Simulation summary

Ti₆SiC₂N₂ (C2/m) / MS0 / D(E) averaged from about 0.4 eV below to about 0.4 eV above EF: 0.355 states/eV per atom
GaAu₂BaSi (Cmme), Pd atom occupying an Au lattice site (Pd_Au) (4-fold site), substituted fraction x = 1/12 / HSE06 hybrid DFT / D(E) averaged from about 0.4 eV below to about 0.4 eV above EF: 0.424 states/eV per atom
Bi₅Fe₂O₁₂ (P-1) / r2SCAN meta-GGA (remark: not the ground state) / D(E) averaged from about 0.4 eV below to about 0.4 eV above EF: 0.226 states/eV per atom / spin polarization P close to the Fermi level: -21.77 % / maximum atom-resolved spin moment: 2.010 μB
Mg2Au2Ag (P4/mbm), In substituting for Ag, 1 in 8 / r2SCAN meta-GGA / D(E) averaged from about 0.4 eV below to about 0.4 eV above EF: 0.284 states/eV per atom
Ru8Ge (C2/m) / DFT (PBEsol) (remark: doubtful: it relaxed to a cell whose proportions differ from the given one's by over 8%) / D(E) averaged from about 0.4 eV below to about 0.4 eV above EF: 0.907 states/eV per atom
In₇Rh₅ (I4mm) / r2SCAN+SOC / D(E) averaged from about 0.4 eV below to about 0.4 eV above EF: 0.559 states/eV per atom
NiCuP (F-43m), Co atom occupying a Ni lattice site (Co_Ni), substituted fraction x = 1/8 / r2SCAN meta-GGA / D(E) averaged from about 0.4 eV below to about 0.4 eV above EF: 0.588 states/eV per atom
Sn₃Au₃CuIn₂ (P3m1) / HLE17 / D(E) averaged from about 0.4 eV below to about 0.4 eV above EF: 0.367 states/eV per atom